First-principles data

Q: What does revPBE give for TaNbP2 (space group Pmm2) (Pmm2 order with 12% unlike pairs) (remark: doubtful: it includes the strain energy of another functional's geometry)?
A: The E − E(Pmm2 order, 25% unlike pairs) is 0.509 meV/atom.